First-principles data

thorium monoselenide [Fm-3m] | r²SCAN+rVV10 | states at Fermi level with spin-orbit coupling 0.70 per eV per atom
K2 O6 Te1 Th1 [Fm-3m], temperature: 600 K | r²SCAN | cubic forces at classical thermal displacements percent of harmonic 20 | four phonon percent of heat carrying phonons scattering 27 | tunnelling percent of conductivity 15
strontium copper tellurate [I4/m] | r²SCAN and HSE06 | static permittivity 14.3
Li2 O6 Te1 Zr1 [R3] | r²SCAN | largest shear thickness coupling k2 0.9 % | largest clamped film e31f 0.85 C/m² | largest harvesting figure 3.5 GPa